DFT results

formula	space group	system	method	result
TiSnWO7	No. 4	-	r2SCAN+rVV10	magnetic moment 0.00 Bohr magnetons per atom
MgAl2Se4	Pnma	-	DFT (r2SCAN)	magnetic moment 0.00 Bohr magnetons per atom
MgNiBO4	No. 62	-	r2SCAN+U	cell volume per atom 8.9 Å³ per atom
GeMo2N4	No. 58	-	DFT (r2SCAN)	magnetic moment 0.00 Bohr magnetons per atom
Mn2SnSiO6	No. 2	-	r2SCAN+U+rVV10	maximum magnetic moment on an individual atom 4.10 μB; saturation magnetic polarisation J_s 0.00 T; min(E_non-FM) − E_FM -46 meV per magnetic atom
ZnAlN	No. 160	without spin polarization	DFT (r2SCAN)	formation energy per atom -0.88 eV per atom
SiB4CO6	F-43m	-	DFT (r2SCAN)	crystal density 3.35 g/cm3; energy relative to competing phases 48 meV per atom; cohesive energy (E_coh) 6.65 eV per atom
ScTi3Sb4	No. 164	-	r2SCAN+rVV10	magnetic moment 0.00 Bohr magnetons per atom
Sc4NbB4O3	No. 164	-	DFT (r2SCAN)	magnetic moment 0.00 Bohr magnetons per atom
Fe5BeB2(102) surface	No. 140	-	DFT (r2SCAN)	WF 4.70 eV
Cu3PdSbSe5	No. 2	-	r2SCAN+rVV10	magnetic moment 0.00 Bohr magnetons per atom
Ni3Pt4	No. 139	-	DFT (r2SCAN)	formation energy per atom -0.09 eV per atom
Sc2Fe3Si3	No. 11	-	DFT (r2SCAN)	formation energy per atom -0.46 eV per atom
Sr3PdZn2Sb4	No. 8	without spin polarization	DFT (r2SCAN)	cell volume per atom 27.8 Å³ per atom
YRhGaSb3	No. 164	-	r2SCAN+rVV10	magnetic moment 0.00 Bohr magnetons per atom
Pr2IrPt3	No. 212	-	DFT (r2SCAN)	Pt d-projected density of states at the Fermi level 0.48 per eV per Pt atom